Calculated properties

AgCuF3(100) in Pnma, No. 62, 8.3 Å thin film by r2SCAN (remark: doubtful) -> IP 6.49 eV
Ti4CoCu3 in P4mm, No. 99 by HSE06 -> N(E) within ~0.4 eV of EF 0.513 states/eV per atom
Zr2Se in Cmcm, No. 63 by r2SCAN -> lattice parameter a 3.507 angstrom, unit-cell edge length b 6.085 angstrom, lattice parameter c 12.34 angstrom, theoretical density 6.596 g cm⁻³, nearest-neighbor distance averaged over all atoms 2.773 angstrom, average nearest-neighbor distance around Se (CN = 6) 2.774 angstrom
NiCu5(10-10) in P-3m1, No. 164, 4.3 Å thin film by LDA (remark: doubtful: it includes the strain energy of another functional's geometry) -> surface formation energy 2.62 J/m2
CaZnSn(001) in Pnma, No. 62, 15.9 Å thin film by PBEsol -> work function 2.74 eV
RuRh3 in P63/mmc, (0001) surface, 4.3 Å film by rev-vdW-DF2 (remark: doubtful) -> N(E) within ~0.2 eV of EF 1.948 states/eV per atom
RbTlO(010) in C2/m, No. 12, 11.0 Å thin film by PBEsol -> surface formation energy 0.32 J/m2
L12 TaRh3 in Pm-3m, Li substituting for Rh, 1 in 24 by r2SCAN+SOC -> N(E) within ~0.4 eV of EF 0.592 states/eV per atom
YbCuSb2 in P4/nmm, No. 129 by PBEsol -> N(E) within ~0.2 eV of EF 0.861 states/eV per atom
Cd3ZnS3Te in P3m1, (11-20) surface, 6.2 Å film by r2SCAN -> CBM depth below vacuum 3.70 eV
ZrNbN in P4/nmm, (100) surface, 4.9 Å film by r2SCAN+rVV10 (remark: doubtful) -> N(E) within ~0.2 eV of EF 0.604 states/eV per atom
In3AlAs2Sb2 in Pmm2, No. 25, Si-for-As substitution (Si_As) (next to 4 In), 1 out of 8 by r2SCAN+SOC (remark: doubtful: it includes the strain energy of another functional's geometry) -> ΔE_sub 1.53 eV
MgB4 in Pnma, Ni substituting for B (4-fold site), 1 in 32 by r2SCAN -> lattice parameter a 5.643 angstrom, unit-cell edge length b 4.362 angstrom, lattice parameter c 7.434 angstrom, ⟨d⟩ from the doped site to its 4 NNs 1.934 angstrom, ΔV_atom/V_atom 2.970 %
ZrTi4Mn in C2/m, No. 12, Ta-for-Zr substitution (Ta_Zr), dopant: Ta, 25% by r2SCAN -> lattice parameter a 9.571 angstrom, unit-cell edge length b 4.480 angstrom, lattice parameter c 5.512 angstrom, ⟨d⟩ from the doped site to its 14 NNs 2.942 angstrom, ΔV_atom/V_atom -1.462 %
Ni2AsPO8 in Imm2, No. 44 by TM -> largest local magnetic moment (spin contribution) 0.935 μ_B
NiPtBi2 in P-3m1, No. 164 by PBEsol -> second-order elastic constant C13 87.13 GPa, second-order elastic constant C33 186.4 GPa, second-order elastic constant C44 43.69 GPa, Voigt-Reuss-Hill Poisson ratio ν_VRH 0.351, aggregate compressional wave velocity VP 3.474 km s⁻¹, shear sound speed (polycrystalline) 1.663 km s⁻¹
PbCdSnTe3(100) in Imm2, No. 44, 8.8 Å thin film by HSE06 (remark: doubtful: it includes the strain energy of another functional's geometry) -> surface formation energy 0.23 J/m2
Fe6Co2N(101) in I4/mmm, No. 139, 8.2 Å thin film by HSE06 -> work function 4.60 eV
CsRbAu2 in Amm2, (110) surface, 12.1 Å film by N12 -> CBM depth below vacuum 1.92 eV
hexagonal close-packed Ni, substitutional Ir dopant (Ir_Ni), dopant: Ir, 4.17% by PBEsol -> N(E) within ~0.4 eV of EF 1.641 states/eV per atom, spin polarization near the Fermi level -60.97 %, net spin magnetisation per cell 15.06 μ_B, largest local magnetic moment (spin contribution) 0.709 μ_B
Pd5Si in Cmcm, No. 63, neutral Pd vacancy (V_Pd) (next to 11 Pd and 1 Si), 36 atoms per supercell by vdW-DF-cx -> N(E) within ~0.4 eV of EF 0.732 states/eV per atom
CaZrIr4Si4 in P4/mmm, No. 123, Pt-for-Ir substitution (Pt_Ir), 1 out of 12 by HSE06 (remark: doubtful: it includes the strain energy of another functional's geometry) -> ΔE_sub 0.18 eV
RuRh2Co(11-20) in R-3m, No. 166, 5.3 Å thin film by PBEsol -> nearest-neighbor distance averaged over all atoms 2.464 angstrom, film thickness (nucleus to nucleus) 3.818 angstrom, minimum nearest-neighbour distance 2.360 angstrom
Cd2Zn2Se3Te(11-20) in R3m, No. 160, 4.2 Å thin film by HSE06 -> theoretical direct band gap 2.905 eV